Si(100)-(2×1) with two Cl atoms per dimer, one at each end, Hf atom (in C13H17HfO; bonded to O and 10 C, and to Cl of the surface) of reacted Hf(MeCp)2Me(OMe) (split into C13H17ClHfO (with Cl from the slab, with no bond to the surface) and CH3 (on Si)), surface coverage 0.42 nm⁻²; r2SCAN+rVV10 (remark: other products may be lower); bond length d(Hf-O): 1.94 Å; length of the shortest hafnium–carbon bond: 2.47 Å; longest Hf-C bond distance: 2.58 Å; r(Hf_ads–Cl_surf): 2.43 Å; Δz above the uppermost heavy atom of the adsorbate-free surface: 4.1 Å